Computed values

Calculations on orthorhombic BaScMg intermetallic [Imma, no. 74] with PET-MAD-S 1.6 (machine-learned potential) yield a volume of 34.5 A^3/atom.
With r²SCAN, we obtain for triclinic Cs<sub>2</sub>Sb<sub>2</sub>STe<sub>3</sub> [P1, no. 1] a lattice parameter along the a axis of 6.830 Å, a b lattice parameter of 7.442 Å, a lattice parameter c of 7.630 Å, a ρ of 4.241 g cm⁻³ and a mean nearest-neighbor separation of 2.875 Å.